Simulation summary

- third transition state in the aqueous oxidation of the Si-H bond of SiH(NH2)2-H (a cluster model of hydrogen-rich nitride or polysilazane) by HO2⁻, 3 further explicit waters, etchant at 1 mol/L, multistep oxidation; at this point: Si-O forms and 2 H transfers: B3LYP-D4/C-PCM silicon–hydrogen separation along the bond to the leaving group 1.497 Å, imag. freq. (abs. value) 84 1/cm, d(Si–O) of the forming bond 2.672 Å, angle of the bond being formed to the leaving-group bond 75 deg
- third intermediate in the aqueous cleavage of the Si-H bond of SiH(NH2)2-H (a cluster model of hydrogen-rich nitride or polysilazane) by F⁻, 3 further explicit waters, etchant at 1 mol/L, associative path; at this point: with the bond broken and a new group on the center: B3LYP-D4/C-PCM silicon–hydrogen separation along the bond to the leaving group 3.710 Å
- transition state in the aqueous oxidation of the Si-H bond of SiH-H on an edge of a ten-atom cage cut from silicon and capped with H, as on a (100) face (a cluster model of silicon) by peracetic acid with HF, 3 further explicit waters, etchant at 1 mol/L, its parts already together, one-step oxidation; at this point: Si-O forms, H-O forms, Si-H breaks, O-O breaks and 4 H transfers: B3LYP-D4/C-PCM silicon–hydrogen separation along the bond to the leaving group 1.564 Å, imag. freq. (abs. value) 588 1/cm, d(Si–O) of the forming bond 1.825 Å, angle of the bond being formed to the leaving-group bond 62 deg
- transition state in the aqueous cleavage of the Si-H bond of SiH-H on an edge of a ten-atom cage cut from silicon and capped with H, as on a (100) face (a cluster model of silicon) by HF with H3O⁺, 3 further explicit waters, etchant at 1 mol/L, its parts already together, direct path with no adduct; at this point: Si-F forms, Si-H breaks and 3 H transfers: B3LYP-D4/C-PCM silicon–hydrogen separation along the bond to the leaving group 1.702 Å, imag. freq. (abs. value) 926 1/cm, d(Si–F) of the forming bond 1.833 Å, angle of the bond being formed to the leaving-group bond 177 deg